Simulation summary

Calculations on YLuAl₂O₆ (P3̄m1) (+2% biaxial strain in the (10-10) plane) with r2SCAN meta-GGA yield a computed energy band gap of 4.2 eV.

With PBE+D3(BJ), we obtain for InGaAl8Sb10 (Cm) an effective mass of electrons of 0.07 m_e.

With DFT (PBE), we obtain for Co₄HfNbSi₄ (Cmmm) (+1.6% biaxial strain in the (010) plane) a unit-cell edge length a of 5.294 Å, a b-axis lattice constant of 9.588 Å, a unit-cell parameter c of 5.295 Å, a mass per unit volume of 7.655 g/cm³, a mean nearest-neighbor separation of 2.372 Å and a shortest Hf–neighbor distance in the first coordination shell of 2.889 Å.

With r2SCAN meta-GGA, we obtain for Ti₂Rh (I4/mcm) an electronic density of states near the Fermi level (within about 0.2 eV) of 1.425 states/eV per atom.

With rev-vdW-DF2, we obtain for InB4As5 (R3m) a mean atomic volume of 16 Å³/atom.

Calculations on Ag₆InSn (P4/mmm) with DFT (PBEsol) yield a ΔE_f of 0.0 eV per atom.

Calculations on wurtzite InP (P6₃mc) with CHGNet 0.3.0 (machine-learned potential) yield a bulk modulus B of 40 GPa. Measurements on InP (F-43m) find a bulk modulus of 72.5 GPa.

Calculations on ordered Hf₀.₄Zr₀.₆O₂ (R3̄m) (at 2.5 GPa) with r2SCAN meta-GGA yield a computed energy band gap of 3.9 eV.

Calculations on WMoPtSi₃ (Amm2) with MACE-MPA-0 (machine-learned potential) yield a lowest zone-center optical phonon frequency (negative if imaginary) of 72.10 cm^-1.

Calculations on L12 AuCu₃ (Pm3̄m) (+1% uniaxial strain along [001]) with AM05 (remark: without LO-TO splitting) yield a top zone-centre optical mode of 259 cm^-1.

Calculations on CaCdAsCl (P6̄m2) with DFT-LDA yield a mean atomic volume of 27 Å³/atom.

Calculations on ordered PbS₀.₅Se₀.₅ (R3̄m) (at 0.5 GPa) with MACE-MPA-0 (machine-learned potential) yield a mean atomic volume of 28 Å³/atom.